Simulation summary

Calculations on atomic nickel adsorbed as a layer on Si-terminated NiSi$_{2}$(111) (simulation cell of 1.15 nm² in the surface plane) with r²SCAN+rVV10//rev-vdW-DF2 (remark: not checked against measurements; the surface itself rearranges; may include the slab's own magnetism; may be far too high, as forms that rebuild the surface were set aside) yield an average formation energy per adsorbate at a coverage of 23.4 nm⁻², relative to bulk Ni of 0.07 eV.
Calculations on the reaction Ru(tmm)(CO)3 → Ru(tmm)(CO)2* + CO (Ru(tmm)(CO)3 = tricarbonyl(trimethylenemethane)ruthenium) at a full inhibitor layer of 1,2,4-triazole (bound by triazole + OH* → C2H2N3* + H2O; 3.4 per nm²), less one molecule per cell, on amorphous SiO$_{2}$ with 4.1×10¹⁴ OH/cm² (lateral cell area: 1.45 nm²) with rev-vdW-DF2//r²SCAN+rVV10 (remark: not checked against measurements; one patch of a glass that a learned potential made; the slab has a lower form) yield a transition-state energy referenced to the reactants at infinite separation of 1.41 eV, a reaction barrier from the adsorbed state of 2.02 eV, a ΔE$_{TS}$, inhibited minus uninhibited surface, each at its best site of 0.32 eV, a final-state energy with products adsorbed, relative to reactants at infinite separation of 1.14 eV and a reaction energy from the separated reactants to the separated products of 1.38 eV.
Calculations on Al/Co-terminated CoAl(110) with adsorbed CH$_{2}$OH with optB88-vdW//rev-vdW-DF2 (remark: the same calculation in rev-vdW-DF2 missed its lab check) yield a formation energy w.r.t. CH$_{4}$(g) + H$_{2}$O(g) + H$_{2}$(g) of 0.88 eV.
Calculations on Te on Si's site next to a vacancy of Si in diamond cubic Si in Fd-3m (charge +1, spin 1/2, about Cs symmetry, nucleus: Si with 3 Si at 2.35 to 2.48 Å, 3.7 Å from the atom with the most spin, mean of 2 alike) with HSE06 (remark: the isotropic part lacks core polarization) yield a smallest-magnitude principal value of the ²⁹Si hyperfine tensor of -24.3 MHz, a ²⁹Si A-tensor principal component of second-largest magnitude of -25.7 MHz and a largest-magnitude principal value of the ²⁹Si hyperfine tensor of -31.0 MHz.
Calculations on substitutional Si on the Hf site in HZO in Pc, no. 7 (polar orthorhombic phase, Hf and Zr in alternate (001) planes, charge 0, C1 symmetry, local vibrational mode: the highest of 3) with PBEsol at r²SCAN's lattice (remark: its lab check passed, but had no case like this; the structure may be metastable in r2SCAN) yield a harmonic frequency of 951 cm⁻¹.
Calculations on Li on Mg's site next to a vacancy of Mg in MgO in Fm-3m (in its lowest form at each charge) with HSEsol (remark: not checked against measurements) yield a relaxation volume for q = -1, E$_{F}$ at the VBM of 1.8 Å^3 and an Ω$_{rel}$ for q = -1 with E$_{F}$ at the conduction-band minimum of -8.3 Å^3.
Calculations on Y$_{3}$Cu$_{4}$Sn$_{4}$ in Immm, no. 71 (r2SCAN-relaxed structure, a < b < c) with PBEsol + Boltzmann transport with a constant mean free path (remark: the same calculation in r2SCAN missed its lab check; so anisotropic that a polycrystal's value can lie far from the mean) yield a Hall carrier density at 295 K from the absolute value of the average Hall coefficient of 0.669 ×10²² cm⁻³ and a Hall mobility μ$_{H}$ at 295 K per nanometer of mean free path of 2.83 cm2/V·s.
Calculations on P-doped SiGe (F-43m, 8.7×10²⁰ cm⁻³, 3.7% of Ge sites substituted) (atomically ordered alloy, neutral dopants on a regular lattice, r2SCAN cell of the dopant-free crystal, SOC off) with TASK on r²SCAN geometries (remark: the same calculation in HSE06 missed its lab check) yield an electron Drude effective mass of 0.371 m0 and a bare free-carrier plasmon energy of 1.80 eV.
Calculations on an Al interstitial defect in zinc blende ZnTe with r²SCAN+rVV10 with HSE06 band edges (remark: a lower state may be missing; the guest may have taken a host atom's site; spin-orbit coupling matters here, and is left out; a charge may not be stable) yield a (+1/−1) transition level above the valence band of 2.25 eV and a (+1/−1) transition level below the conduction band of 0.07 eV.
With r²SCAN ΔSCF on r²SCAN+rVV10 geometries, we obtain for a surface Ir atom (bonded to 9 Ir, and to Cl of the adsorbate; 1.2 Å below the adsorbate-free surface's top heavy atom) beside intact adsorbed AlCl3 on Ir(111)-(2×2)-O (θ = 1/4, fcc sites) (areal coverage of 0.98 per square nanometer) (remark: its lab check passed, but had no case like this) an Ir 4f7/2 binding energy (referenced to the Fermi level, calibrated to one measured line) of 60.44 eV, a ΔBE(Ir 4f7/2) vs. the substrate peak of -0.37 eV, an initial-state contribution to the substrate-referenced iridium 4f7/2 binding-energy shift of -0.42 eV and a screening component of the substrate-referenced iridium 4f7/2 binding-energy shift of 0.05 eV.
Calculations on a 3C-SiC crystal (F-43m) with 1.8×10²¹ phosphorus atoms per cubic centimeter incorporated on 3.7% of its silicon sites (periodic neutral impurities, r2SCAN lattice of the undoped host, spin-orbit coupling neglected) with LAK on r²SCAN geometries (remark: not checked against measurements) yield an rms electron–impurity matrix element times supercell volume at momentum transfer 0.96 Å⁻¹, 0.89 eV from the band edge of 23 eV Å³.
With r²SCAN molecular dynamics, we obtain for one impact of a neutral 25 eV Ar atom on bare Cu(111) (incident along the normal, aimed at a point 0.1 Å from the highest Cu atom, on a line that passes 0.10 Å from Cu at the top and 1.36 Å from Cu 2.1 Å below the top, slab at 0 K) (remark: not checked against measurements; one trajectory, not a mean) an Ar kinetic energy after reflection of 3.28 eV, an energy ratio E$_{1}$/E$_{0}$ of the scattered Ar projectile of 13.1 %, an Ar reflection angle (from the surface normal) of 14 deg and an angular deflection of the scattered argon from its initial direction of 166 deg.